Calculated properties

Within ωB97M-V//r²SCAN+rVV10, the reaction Al(hfac)2* + F* + Hhfac(g) → Al(hfac)3* + HF(g) at a top Al atom (originally bonded to 2 O and 2 F) on amorphous Al<sub>2</sub>O<sub>3</sub> (7.2 F nm⁻²) (1.11 nm² surface cell) (remark: not checked against measurements; a state may be metastable; crowded by its periodic images; one patch of a glass that a learned potential made; the surface is metastable, as it has a lower form) is found to have a reaction energy of the ligand's uptake of 0.71 eV.

The reaction Al* + NH3(g) → Al(NH3)* at a top Al atom (originally bonded to 5 F) on α-AlF3(11-20) (1.39 nm² cell) was studied in ωB97M-V//r²SCAN+rVV10 (remark: not checked against measurements), where its reaction energy of the ligand's uptake equals -2.16 eV.

Within ωB97M-V//r²SCAN+rVV10, the reaction Hf(CH3)3* + Cl* + CH4(g) → Hf(CH3)4* + HCl(g) at a top Hf atom (originally bonded to 4 O and 3 Cl) on chlorine-terminated m-HfO<sub>2</sub>(-111) with a Cl surface density of 9.2 nm⁻² (1.31 nm² surface cell) (remark: not checked against measurements; includes the strain of a crowded layer; may include a rearrangement of the surface) is found to have a reaction energy of the ligand's uptake of 2.44 eV.